First-principles data

CrSbSe [P2₁3], neutral antisite Se on the Cr sublattice, 24-atom supercell by PBEsol+DMFT → maximum PM-phase persistent d-shell moment 3.648 Bohr magnetons, max. instantaneous d moment 3.826 Bohr magnetons